Calculated properties

Compound; Space group; Case; Functional; Result
dihafnium silicide; I4/mcm; Li_Hf center, 1 of 16 replaced; r2SCAN; "lattice parameter along the a axis 6.544 Å; cell length c 5.178 Å; ⟨d⟩ from the doped site to its 15 NNs 3.171 Å; volumetric strain based on volume per atom -0.273 %"
Cu3Zr; P63/mmc; -; r2SCAN; "lattice parameter along the a axis 5.649 Å; cell length c 4.189 Å; calculated density 8.088 g cm⁻³; avg. NN distance rNN 2.582 Å; shortest nearest-neighbor distance 2.521 Å"
BiPd2; Cmc21; -; r2SCAN; "lattice parameter along the a axis 3.514 Å; b lattice parameter 18.21 Å; cell length c 7.137 Å; calculated density 12.27 g cm⁻³; avg. NN distance rNN 2.754 Å; shortest nearest-neighbor distance 2.718 Å"
ordered Mg0.75Cd0.25S; P-43m; Cl_S center, 1 of 16 replaced; r2SCAN; "lattice parameter along the a axis 5.749 Å; ⟨d⟩ from the doped site to its 4 NNs 2.659 Å; volumetric strain based on volume per atom 1.838 %"
La6NbO12; R-3; -; r2SCAN; "lattice parameter along the a axis 10.33 Å; cell length c 9.920 Å"
As4CoNi3Y2; C222; -; r2SCAN; "lattice parameter along the a axis 5.798 Å; b lattice parameter 5.799 Å; cell length c 9.462 Å"
LaPt4Zn; Cmmm; Li_Zn center, 1 of 6 replaced; r2SCAN; "lattice parameter along the a axis 5.526 Å; b lattice parameter 8.932 Å; cell length c 4.437 Å; ⟨d⟩ from the doped site to its 8 NNs 2.653 Å; volumetric strain based on volume per atom -0.194 %"
CuSe2; P63/mmc; -; r2SCAN; "lattice parameter along the a axis 3.838 Å; cell length c 9.744 Å; calculated density 5.918 g cm⁻³; avg. NN distance rNN 2.421 Å; shortest nearest-neighbor distance 2.358 Å"